AgAu6 (space group R-3), gold-197 Mössbauer spectra by r2SCAN → gold quadrupole splitting Δ 0.35 mm/s, gold electric field gradient (V_zz) 3.24 ×10²¹ V/m², asymmetry parameter η of the Au EFG tensor 0.26
C10H12N2O3S (space group P-1) by r²SCAN+rVV10 shifted to the HSE06 gap → Abbe no. 6.0
Cu2SnO3 (space group Imm2) by HSE06+SOC → undoped electrical conductivity over relaxation time at room temperature 8.1 ×10¹⁸ per Ω m s, undoped electrical conductivity over relaxation time at 600 K 11 ×10¹⁸ per Ω m s, undoped electrical conductivity over relaxation time at 900 K 15 ×10¹⁸ per Ω m s
Ni2FeRhO6 (space group R3) by r²SCAN+U → Ni root mean square displacement (1D RMSD) at 0 K 0.037 Å, Fe root mean square displacement (1D RMSD) at 0 K 0.039 Å, Rh root mean square displacement (1D RMSD) at 0 K 0.029 Å, O root mean square displacement (1D RMSD) at 0 K 0.053 Å